GGA-PBEsol predicts that the silver copper fluoride AgCu4F8 in C2/m has a maximum spin magnetic moment on a single atom of 0.570 μB.
HSE12 gives Ba2FeNbO6 in P4/mmm (remark: not the ground state) a maximum spin magnetic moment on a single atom of 4.217 μB.
AM05 gives the Mn-Co-Al compound Mn2CoAl in F-43m (remark: doubtful: the moment doesn't fit the electron count, so bands are partly filled on this k-mesh) a maximum spin magnetic moment on a single atom of 3.040 μB.
r²SCAN gives the neutral Va_F defect (site 1 of 2) in post-perovskite sodium zinc fluoride in Cmcm (30 atoms/cell) a maximum spin magnetic moment on a single atom of 0.126 μB.
r²SCAN gives a (110) slab of iron hafnium fluoride Fe2HfF8 in I-42m (slab thickness = 10.4 Å) a maximum spin magnetic moment on a single atom of 3.565 μB.
HSE12s gives Rb2MnHgCl6 in R-3 (remark: not the ground state) a maximum spin magnetic moment on a single atom of 4.619 μB.
GGA-PBEsol predicts that the Al_Fe defect in barium iron oxide Ba3FeO4 in R-3c (1 out of 4) has a maximum spin magnetic moment on a single atom of 2.897 μB.
GGA-PBEsol predicts that the neutral H_i defect in lithium manganese antimonide LiMnSb in P4/nmm (24 atoms/cell) (remark: doubtful) has a maximum spin magnetic moment on a single atom of 3.780 μB.